First-principles data

transition-state theory on rev-vdW-DF2//r2SCAN+rVV10 gives the reaction O-[C3H9Si]* + MoCp2H2 → O-MoH(C5H5)2* + [C3H9Si]H (MoCp2H2 = bis(cyclopentadienyl)dihydridomolybdenum) at a full inhibitor layer of (dimethylamino)trimethylsilane (bound by SiMe3(NMe2) + H* → SiC3H9* + C2H7N; 2.8 per nm²) on a-SiO2 with a surface OH coverage of 4.1 per nm² (A = 1.45 nm², P = 10 Pa) (remark: not checked against measurements; a spectator ligand has slipped on or left its metal; one patch of a glass that a learned potential made; the slab has a lower form; with estimated vibrations) a log10 of the net rate per site in s⁻¹, ignoring competing reactions (150 °C) of -37.4, a log10 of the net rate per site in s⁻¹, ignoring competing reactions (250 °C) of -30.3 and a log10 of the net rate per site in s⁻¹, ignoring competing reactions (350 °C) of -25.5.

transition-state theory on ωB97M-V//r2SCAN+rVV10 predicts that the reaction O-[C3H9Si]* + Hf(NMe2)4 → O-Hf(NMe2)3* + [C3H9Si]NMe2 (Hf(NMe2)4 = tetrakis(dimethylamido)hafnium) at a full inhibitor layer of (dimethylamino)trimethylsilane (bound by SiMe3(NMe2) + H* → SiC3H9* + C2H7N; 2.5 per nm²) on a-HfO2 with a surface OH coverage of 6.7 per nm² (A = 1.19 nm², P = 10 Pa) (remark: not checked against measurements; an unconfirmed saddle; one patch of a glass that a learned potential made; other bonds change too; with estimated vibrations) has a log10 of the net rate per site in s⁻¹, ignoring competing reactions (150 °C) of -13.9, a log10 of the net rate per site in s⁻¹, ignoring competing reactions (250 °C) of -12.3 and a log10 of the net rate per site in s⁻¹, ignoring competing reactions (350 °C) of -11.2.

transition-state theory on optB88-vdW//r2SCAN+rVV10 predicts that the reaction O-H* + AsH3 → O-AsH2* + H2 on amorphous Si2N2O substrate exposing 1.7 NH2, 3.4 OH and 3.4 NH sites per square nanometer (A = 1.18 nm², P = 10 Pa) (remark: r2SCAN+rVV10 missed its lab check on sticking probabilities; its edge-sharing tetrahedra may be unusually reactive; one patch of a glass that a learned potential made; the slab has a lower form; with estimated vibrations) has a log10 of the net rate per site in s⁻¹, ignoring competing reactions (150 °C) of -22.9, a log10 of the net rate per site in s⁻¹, ignoring competing reactions (250 °C) of -18.4, a log10 of the net rate per site in s⁻¹, ignoring competing reactions (350 °C) of -15.2 and a log10 of the net rate per site in s⁻¹, ignoring competing reactions (450 °C) of -13.0.

transition-state theory on ωB97M-V//r2SCAN+rVV10 gives the reaction Ge-H* + Ge2H6 → Ge-GeH3* + GeH4 on Ge(100)-2×1:H, with a single H on every dimer atom (A = 1.28 nm², P = 10 Pa) (remark: r2SCAN+rVV10 missed its lab check on sticking probabilities; a lower path may exist; with estimated vibrations) a log10 of the net rate per site in s⁻¹, ignoring competing reactions (150 °C) of -26.4, a log10 of the net rate per site in s⁻¹, ignoring competing reactions (250 °C) of -21.3, a log10 of the net rate per site in s⁻¹, ignoring competing reactions (350 °C) of -17.8 and a log10 of the net rate per site in s⁻¹, ignoring competing reactions (450 °C) of -15.2.

transition-state theory on r2SCAN+rVV10 predicts that the reaction MoO2Cl2 → MoO2Cl* + Cl* at a full inhibitor layer of acetic acid (bound by AcOH → C2H3O2* + ½ H2; 6.8 per nm²) on bare Co(0001) (1.47 nm² cell, gas at 10 Pa) (remark: not checked against measurements; from a constrained structure, not a true saddle; the adsorbed precursor is ionized, so this holds only at about one per cell; the product can fall back, so it assumes a further step that takes 1 s; the top may be a constrained point on the way into the layer; with estimated vibrations) has a log10 of the net rate per site in s⁻¹, ignoring competing reactions (250 °C) of -13.8, a log10 of the net rate per site in s⁻¹, ignoring competing reactions (400 °C) of -13.7 and a log10 of the net rate per site in s⁻¹, ignoring competing reactions (550 °C) of -13.6.

transition-state theory on rev-vdW-DF2//r2SCAN+rVV10 gives the reaction HfCp(OMe)3 → Hf(C5H5)(OMe)2* + OMe* (opening one of the surface's Si-Si bonds; HfCp(OMe)3 = (cyclopentadienyl)trimethoxohafnium) on Si(100)-(2×1), with one H on each dimer atom (1.18 nm² cell, gas at 10 Pa) (remark: this method missed its lab check on sticking probabilities; a lower path may exist; the product can fall back, so it assumes a further step that takes 1 s; with estimated vibrations) a log10 of the net rate per site in s⁻¹, ignoring competing reactions (150 °C) of -30.6, a log10 of the net rate per site in s⁻¹, ignoring competing reactions (250 °C) of -28.1, a log10 of the net rate per site in s⁻¹, ignoring competing reactions (350 °C) of -26.3 and a log10 of the net rate per site in s⁻¹, ignoring competing reactions (450 °C) of -25.0.

transition-state theory on HSE06-D3(BJ)//r2SCAN+rVV10 gives the reaction O-[C4H12NSi]* + TiCl4 → O-TiCl3* + [C4H12NSi]Cl* at a full inhibitor layer of bis(dimethylamino)dimethylsilane (bound by SiMe2(NMe2)2 + H* → SiC4H12N* + C2H7N; 2.0 per nm²), less one molecule per cell, on a-TiO2 with a surface OH coverage of 4.1 per nm² (A = 1.46 nm², P = 10 Pa) (remark: not checked against measurements; one patch of a glass that a learned potential made; the product can fall back, so it assumes a further step that takes 1 s; with estimated vibrations) a log10 of the net rate per site in s⁻¹, ignoring competing reactions (150 °C) of -1.7, a log10 of the net rate per site in s⁻¹, ignoring competing reactions (250 °C) of -2.4 and a log10 of the net rate per site in s⁻¹, ignoring competing reactions (350 °C) of -4.0.

transition-state theory on rev-vdW-DF2//r2SCAN+rVV10 gives the reaction C4H9S* → C4H8 + S* + H* at a full inhibitor layer of butanethiol (bound by BuSH + OH* → C4H9S* + H2O; 5.2 per nm²) on a-InGaZnO4 with a surface OH coverage of 6.9 per nm² (1.16 nm² supercell) (remark: r2SCAN+rVV10 missed its lab check on layers' densities and losses; one patch of a glass that a learned potential made; other bonds change too; the loss may only thin the layer; the slab has a lower form; with estimated vibrations) a log10 of the net rate per site in s⁻¹, ignoring competing reactions (150 °C) of -7.9, a log10 of the net rate per site in s⁻¹, ignoring competing reactions (250 °C) of -3.9, a log10 of the net rate per site in s⁻¹, ignoring competing reactions (350 °C) of -1.2 and a log10 of the net rate per site in s⁻¹, ignoring competing reactions (450 °C) of 0.8.

transition-state theory on rev-vdW-DF2//r2SCAN+rVV10 gives the reaction [C2H5O]* + Hf(NMe2)4 → NMe2* + [C2H5O]Hf(NMe2)3 (Hf(NMe2)4 = tetrakis(dimethylamido)hafnium) at a full inhibitor layer of ethanol (bound by EtOH → C2H5O* + ½ H2; 6.7 per nm²) on clean W(110) (A = 1.48 nm², P = 10 Pa) (remark: not checked against measurements; an inhibitor lifts off the surface, over an unknown barrier; an unconfirmed saddle; the separated products may be too high; with estimated vibrations) a log10 of the net rate per site in s⁻¹, ignoring competing reactions (150 °C) of -30.0, a log10 of the net rate per site in s⁻¹, ignoring competing reactions (250 °C) of -25.6 and a log10 of the net rate per site in s⁻¹, ignoring competing reactions (350 °C) of -22.5.

transition-state theory on rev-vdW-DF2//r2SCAN+rVV10 predicts that the reaction Ru(chd)(CO)3 → Ru(chd)(CO)2* + CO* (Ru(chd)(CO)3 = tricarbonyl(1,3-cyclohexadiene)ruthenium) on TiN(100) (clean surface) (A = 1.16 nm², P = 10 Pa) (remark: this method missed its lab check on sticking probabilities; the product can fall back, so it assumes a further step that takes 1 s) has a log10 of the net rate per site in s⁻¹, ignoring competing reactions (150 °C) of -3.1, a log10 of the net rate per site in s⁻¹, ignoring competing reactions (250 °C) of -5.4, a log10 of the net rate per site in s⁻¹, ignoring competing reactions (350 °C) of -7.0 and a log10 of the net rate per site in s⁻¹, ignoring competing reactions (450 °C) of -8.1.

transition-state theory on r2SCAN+rVV10 predicts that the reaction [C2H3O2]* + Mo(PhEt)2 → [C2H3O2]Mo(PhEt)* + PhEt (Mo(PhEt)2 = bis(ethylbenzene)molybdenum) at a full inhibitor layer of acetic acid (bound by AcOH + OH* → C2H3O2* + H2O; 5.4 per nm²), less one molecule per cell, on a-Al2O3 with a surface OH coverage of 7.2 per nm² (A = 1.11 nm², P = 10 Pa) (remark: not checked against measurements; a higher saddle may lie on the way; an unconfirmed saddle; one patch of a glass that a learned potential made; the reference layer relaxed to a lower form; the slab has a lower form; with estimated vibrations) has a log10 of the net rate per site in s⁻¹, ignoring competing reactions (150 °C) of -12.4, a log10 of the net rate per site in s⁻¹, ignoring competing reactions (250 °C) of -10.2 and a log10 of the net rate per site in s⁻¹, ignoring competing reactions (350 °C) of -8.7.

transition-state theory on r2SCAN+rVV10 gives the reaction RuCp2 → C10H9Ru* + H* (by C-H scission; RuCp2 = bis(cyclopentadienyl)ruthenium) at a full inhibitor layer of 3-hexyne (bound by hexyne → C6H9* + ½ H2; 3.2 per nm²), less one molecule per cell, on clean Ru(0001) (A = 1.57 nm², P = 10 Pa) (remark: not checked against measurements; an unconfirmed saddle; assumes that the H is carried off; with estimated vibrations) a log10 of the net rate per site in s⁻¹, ignoring competing reactions (150 °C) of -5.6, a log10 of the net rate per site in s⁻¹, ignoring competing reactions (250 °C) of -4.6 and a log10 of the net rate per site in s⁻¹, ignoring competing reactions (350 °C) of -3.9.

transition-state theory on r2SCAN+rVV10 gives the reaction O-H* + Hf(NMe2)4 → O-Hf(NMe2)3* + HNMe2 (Hf(NMe2)4 = tetrakis(dimethylamido)hafnium) at a full inhibitor layer of butanethiol (bound by BuSH + OH* → C4H9S* + H2O; 3.1 per nm²), less one molecule per cell, on a-Ta2O5 with a surface OH coverage of 4.7 per nm² (A = 1.27 nm², P = 10 Pa) (remark: not checked against measurements; an upper limit; one patch of a glass that a learned potential made; other bonds change too; the slab has a lower form; with estimated vibrations) a log10 of the net rate per site in s⁻¹, ignoring competing reactions (150 °C) of 4.1, a log10 of the net rate per site in s⁻¹, ignoring competing reactions (250 °C) of 4.1 and a log10 of the net rate per site in s⁻¹, ignoring competing reactions (350 °C) of 4.0.

transition-state theory on r2SCAN+rVV10 gives the reaction [C4H10O3P]* + MoO2Cl2 → Cl* + [C4H10O3P]MoO2Cl* at a full inhibitor layer of butylphosphonic acid (bound by BuPO3H2 → PC4H10O3* + ½ H2; 5.4 per nm²), less one molecule per cell, on bare Cu(111) (1.48 nm² cell, gas at 10 Pa) (remark: not checked against measurements; from a constrained structure, not a true saddle; the product can fall back, so it assumes a further step that takes 1 s; the reference layer relaxed to a lower form; the top may be a constrained point on the way into the layer; with estimated vibrations) a log10 of the net rate per site in s⁻¹, ignoring competing reactions (250 °C) of -4.1, a log10 of the net rate per site in s⁻¹, ignoring competing reactions (400 °C) of -6.2 and a log10 of the net rate per site in s⁻¹, ignoring competing reactions (550 °C) of -7.5.

transition-state theory on optB88-vdW//r2SCAN+rVV10 predicts that the reaction [C5H7O2]* + MoCl5 → Cl* + [C5H7O2]MoCl4* at a full inhibitor layer of acetylacetone (enol) (bound by Hacac + OH* → C5H7O2* + H2O; 2.8 per nm²), less one molecule per cell, on native oxide of Co metal (wurtzite CoO(0001) model, 5.7 bridging OH groups per nm²) (A = 1.40 nm², P = 10 Pa) (remark: not checked against measurements; in the adsorbed product the ligand only bridges to the surface; its electronic state is in doubt; other bonds change too; the product can fall back, so it assumes a further step that takes 1 s; this method nearly closes the oxide's gap; with estimated vibrations) has a log10 of the net rate per site in s⁻¹, ignoring competing reactions (250 °C) of -11.2, a log10 of the net rate per site in s⁻¹, ignoring competing reactions (400 °C) of -8.6 and a log10 of the net rate per site in s⁻¹, ignoring competing reactions (550 °C) of -6.9.

transition-state theory on HSE06-D3(BJ)//r2SCAN+rVV10 predicts that the reaction O-H* + Ru(tmm)(CO)3 → O-Ru(CO)3(tmm·H)* (Ru(tmm)(CO)3 = tricarbonyl(trimethylenemethane)ruthenium) at a full inhibitor layer of bis(dimethylamino)dimethylsilane (bound by SiMe2(NMe2)2 + H* → SiC4H12N* + C2H7N; 1.4 per nm²) on model native oxide of Cu: Cu2O(100), bridging OH coverage 5.6 per nm² (A = 1.43 nm², P = 10 Pa) (remark: not checked against measurements; the product can fall back, so it assumes a further step that takes 1 s; with estimated vibrations) has a log10 of the net rate per site in s⁻¹, ignoring competing reactions (150 °C) of -19.2, a log10 of the net rate per site in s⁻¹, ignoring competing reactions (250 °C) of -18.2 and a log10 of the net rate per site in s⁻¹, ignoring competing reactions (350 °C) of -17.5.

transition-state theory on optB88-vdW//r2SCAN+rVV10 gives the reaction MeSH → CH3S* + H* (MeSH = methanethiol) on clean Mo(110) (A = 1.12 nm², P = 10 Pa) (remark: r2SCAN+rVV10 missed its lab check on sticking probabilities; an upper limit; no saddle was found) a log10 of the net rate per site in s⁻¹, ignoring competing reactions (150 °C) of 4.6, a log10 of the net rate per site in s⁻¹, ignoring competing reactions (250 °C) of 4.5, a log10 of the net rate per site in s⁻¹, ignoring competing reactions (350 °C) of 4.5 and a log10 of the net rate per site in s⁻¹, ignoring competing reactions (450 °C) of 4.5.

transition-state theory on r2SCAN+rVV10 gives the reaction N-H* + HfCl4 → N-HfCl3* + HCl at a full inhibitor layer of 1,2-ethanedithiol (bound by ethanedithiol + NH2* → C2H5S2* + NH3; 3.4 per nm²) on amorphous Si3N4 film surface with NH2 and NH site densities of 4.3 and 4.3 nm⁻², respectively (A = 1.16 nm², P = 10 Pa) (remark: not checked against measurements; from a constrained structure, not a true saddle; its edge-sharing tetrahedra may be unusually reactive; one patch of a glass that a learned potential made; the reference layer relaxed to a lower form; the slab has a lower form; with estimated vibrations) a log10 of the net rate per site in s⁻¹, ignoring competing reactions (150 °C) of -11.7, a log10 of the net rate per site in s⁻¹, ignoring competing reactions (250 °C) of -9.1 and a log10 of the net rate per site in s⁻¹, ignoring competing reactions (350 °C) of -8.0.

transition-state theory on r2SCAN+rVV10 gives the reaction O-H* + Ru(tmm)(CO)3 → O-Ru(CO)3(tmm·H)* (Ru(tmm)(CO)3 = tricarbonyl(trimethylenemethane)ruthenium) at a full inhibitor layer of 3-hexyne (bound by hexyne + H* → C6H11*; 3.0 per nm²) on hydroxylated ZrO2(-111) in the monoclinic phase, with 4.5 bridging OH/nm² (A = 1.33 nm², P = 10 Pa) (remark: not checked against measurements; a higher saddle may lie on the way; the product can fall back, so it assumes a further step that takes 1 s; with estimated vibrations) a log10 of the net rate per site in s⁻¹, ignoring competing reactions (150 °C) of -41.7, a log10 of the net rate per site in s⁻¹, ignoring competing reactions (250 °C) of -36.3 and a log10 of the net rate per site in s⁻¹, ignoring competing reactions (350 °C) of -32.7.

transition-state theory on r2SCAN+rVV10 gives the reaction [C6H7N]* + Ru(tmm)(CO)3 → [C6H7N]Ru(tmm)(CO)2* + CO (Ru(tmm)(CO)3 = tricarbonyl(trimethylenemethane)ruthenium) at a full inhibitor layer of aniline (bound by aniline → aniline*; 1.8 per nm²) on clean Pt(111) (A = 1.67 nm², P = 10 Pa) (remark: not checked against measurements; a spectator ligand has slipped on or left its metal; an unconfirmed saddle; the product can fall back, so it assumes a further step that takes 1 s; the separated products may be too high; with estimated vibrations) a log10 of the net rate per site in s⁻¹, ignoring competing reactions (150 °C) of 3.3, a log10 of the net rate per site in s⁻¹, ignoring competing reactions (250 °C) of 2.3 and a log10 of the net rate per site in s⁻¹, ignoring competing reactions (350 °C) of 0.1.